A Ga atom (bonded to 4 O; 3.92 Å from the defect) at interstitial H (charge -1; as a hydroxyl; nearest metals Ga at 2.5 Å, In at 2.7 Å, In at 2.9 Å, In at 2.9 Å and In at 3.0 Å) in amorphous multicomponent oxide with In, Ga and Zn cations in a mole ratio of 3:2:1 was studied in r²SCAN (remark: not checked against measurements; a learned potential made the glass; it may ionize in a larger cell; metals trap two of the electrons, and in HSE06 such forms are almost never as stable as charge +1; includes a lasting rearrangement of the glass; without the cell's charged background, about 0.2 eV higher per unit of positive charge; with the core hole its sign may differ), where its initial-state contribution to the Ga 1s binding energy shift from the average over Ga atoms in the defect-free film equals -0.16 eV and its initial-state contribution to the Ga 1s binding energy shift, referenced to the same atom with no defect present equals -0.06 eV.
Within r²SCAN, a Ga atom (bonded to 6 O; 3.33 Å from the defect) at an O vacancy holding two H (charge 0; as two H on metals; the missing O was bonded to 3 Ga; nearest metals Ga at 1.7 Å, Ga at 1.9 Å, Ga at 2.0 Å, Ga at 3.2 Å and Zn at 3.2 Å) in amorphous GaZnO_x (Ga/Zn = 5/1) (remark: not checked against measurements; a learned potential made the glass; includes a lasting rearrangement of the glass; with the core hole its sign may differ) is found to have an initial-state contribution to the Ga 1s binding energy shift from the average over Ga atoms in the defect-free film of -0.33 eV and an initial-state contribution to the Ga 1s binding energy shift, referenced to the same atom with no defect present of 0.01 eV.
A Ga atom (bonded to 5 O; 2.47 Å from the defect) at interstitial H (charge +1; as a hydroxyl; nearest metals Ga at 2.4 Å, Ga at 2.5 Å, In at 2.6 Å, In at 2.6 Å and In at 2.7 Å) in amorphous InGaO_x (In/Ga = 1/1) was studied in r²SCAN (remark: not checked against measurements; a learned potential made the glass; without the cell's charged background, about 0.2 eV higher per unit of positive charge; with the core hole its sign may differ), where its initial-state contribution to the Ga 1s binding energy shift from the average over Ga atoms in the defect-free film equals -0.28 eV and its initial-state contribution to the Ga 1s binding energy shift, referenced to the same atom with no defect present equals 0.13 eV.
Within r²SCAN, a Ga atom (bonded to 5 O; 2.75 Å from the defect) at an O vacancy with one H 3.2 Å away (charge -1; as H on metal; the missing O was bonded to 1 In, 1 Ga and 2 Zn; the metals nearest to the vacant site are Ga at 1.5 Å, In at 1.9 Å, Zn at 2.2 Å, In at 3.0 Å and In at 3.6 Å) in amorphous In-Ga-Zn oxide (In:Ga:Zn = 2:1:2) (remark: not checked against measurements; a learned potential made the glass; metals trap two of the electrons, and in HSE06 such forms are almost never as stable as charge +1; without the cell's charged background, about 0.2 eV higher per unit of positive charge; with the core hole its sign may differ) is found to have an initial-state contribution to the Ga 1s binding energy shift from the average over Ga atoms in the defect-free film of 0.07 eV and an initial-state contribution to the Ga 1s binding energy shift, referenced to the same atom with no defect present of 0.33 eV.